Computed values

the aqueous conversion of [Ti(C5H7O2)(OH)(H2O)3]²⁺ (octahedral, singlet, ligand bound by 2 carbonyl O) to [TiO(C5H8O2)(H2O)3]²⁺ (octahedral, singlet, ligand bound by 2 carbonyl O, protonated at C), balanced by liquid water; ligand, in any protonation state: acetylacetonate by r²SCAN-D4/SMD//B3LYP-D4 with no outer waters (remark: not checked against measurements) → change in standard Gibbs free energy at 25 °C 36.6 kJ/mol